Calculated properties

[SevenNet-l3i5 (machine-learned potential)] BaSr3Sb2O (space group I4mm): B0 = 34 GPa
[PET-OMat-S (machine-learned potential)] tetragonal ZnPt4Co (space group P4/mmm): ΔEf = -0.3 eV per atom
[DFT-PBEsol] tetragonal Fe4ScAs2 (space group P42/mnm): elastic constant C13 = 135.8 GPa, elastic constant C33 = 195.3 GPa, elastic constant C44 = 107.8 GPa, maximum spin magnetic moment on a single atom = 1.048 Bohr magnetons, polycrystalline Poisson's ratio ν (Hill average) = 0.302, polycrystalline P-wave velocity = 5.974 km s⁻¹
[DFT (LDA)] monoclinic InAlB8P6Sb4 (space group Pm) (remark: doubtful: it includes the strain energy of another functional's geometry): mixing energy relative to InB4P3Sb2 and AlB4P3Sb2 in the R3m structure = -2.961 meV per atom
[DFT-HSE06] tetragonal NiPdLaSb2 (space group P4/nmm), (100) slab, 4.6 Å film (remark: doubtful): E_vac − EF = 4.2 eV
[PBEsol+SOC] β-Sr2SiO4 (space group P21/c), Rh substituting for Sr (17-fold site), 1 in 8: total spin moment per cell = 2.983 Bohr magnetons, maximum spin magnetic moment on a single atom = 2.150 Bohr magnetons, maximum absolute m_orb over all atomic sites = 0.394 Bohr magnetons
[vdW-DF-C09] monoclinic Ag2CaBa2S4 (space group C2/m), (010) slab, 6.1 Å film: VBM depth below vacuum = 2.9 eV
[r2SCAN+D3(BJ)-ATM] monoclinic lutetia, (100) slab, 4.5 Å film: VBM depth below vacuum = 5.3 eV
[DFT-PBEsol] monoclinic Al2CuAuTe4 (space group C2): harmonic mean of the directional hole effective masses = 0.205 m_e
[r2SCAN+SOC] rhombohedral InKCl3 (space group R-3), Pb_In (site 2 of 2), 25% Pb: total spin moment per cell = 0.972 Bohr magnetons, maximum spin magnetic moment on a single atom = 0.366 Bohr magnetons, maximum absolute m_orb over all atomic sites = 0.006 Bohr magnetons
[r2SCAN+SOC] trigonal Bi2AcLi3 (space group P-3m1), (11-20) slab, 9.5 Å film (remark: doubtful: it includes the strain energy of another functional's geometry): surface formation energy = 0.6 J/m2
[DFT-HSE06] tetragonal Al4CN2O (space group I-42m), C_N[0], 40-atom cell: theoretical largest energy gap near the Fermi level = 1.689 eV, theoretical highest occupied to lowest unoccupied eigenvalue gap = 1.155 eV, total spin moment per cell = 1 Bohr magnetons, maximum spin magnetic moment on a single atom = 0.365 Bohr magnetons
[rSCAN] monoclinic Al9Ag2Ca3 (space group C2/m), N_i[0], 28-atom cell, from the pure elements (remark: doubtful: it includes the strain energy of another functional's geometry): defect formation energy = -1.2 eV
[DFT-HSE06] monoclinic ZrHg3S2Cl6 (space group P21/c), Au_Hg (site 1 of 2), 1 in 6 (remark: doubtful: the run may have ended in a false, metastable or unconverged electronic or spin state): theoretical largest energy gap near the Fermi level = 2.381 eV, theoretical highest occupied to lowest unoccupied eigenvalue gap = 0.000 eV, total spin moment per cell = 0.000 Bohr magnetons, maximum spin magnetic moment on a single atom = 0.000 Bohr magnetons
[DFT-PBEsol] hexagonal aluminum diboride (space group P6/mmm), (10-11) slab, 6.1 Å film: E_vac − EF = 4.6 eV
[AM05] trigonal W2Ta5CN6 (space group P3m1), Nb_Ta (site 3 of 5), 20% Nb: density of states within about 0.4 eV of the Fermi energy = 0.306 states/eV per atom
[DFT-PBEsol] monoclinic palladium pyrophosphate (space group C2/c), Cu_Pd (site 2 of 2), 1 in 8: total spin moment per cell = 1 Bohr magnetons, maximum spin magnetic moment on a single atom = 0.603 Bohr magnetons
[rVV10] V2Pt3S3Se7 (space group Cm), sheet, 1 layer: maximum spin magnetic moment on a single atom = 1.059 Bohr magnetons
[DFT-r2SCAN] monoclinic SnFe5 (space group C2/m), (010) slab, 8.2 Å film: magnetization M = 2.3 μB per atom
[DFT-r2SCAN] orthorhombic Pb5S2SeTe2 (space group Imm2), (010) slab, 6.2 Å film: surface formation energy = 0.1 J/m2
[DFT-PBEsol] triclinic InAg3La3 (space group P-1) (remark: doubtful: it relaxed to a cell whose proportions differ from the given one's by over 8%): ΔEf = -0.3 eV per atom
[DFT-r2SCAN] hexagonal GaAgSc (space group P-62m), (10-10) slab, 19.2 Å film: surface formation energy = 1.4 J/m2
[DFT-r2SCAN] orthorhombic ordered Ge2.5Si1.5C (space group Imm2), (010) slab, 5.4 Å film: theoretical electronic band gap = 0.0 eV
[r2SCAN+rVV10] Ge3Bi2S6 (space group R3m), neutral S vacancy (site 1 of 6), 33-atom cell: mean outward NN displacement Δr around the defect = 0.094 Å, maximum displacement of a host atom from its unrelaxed position = 0.670 Å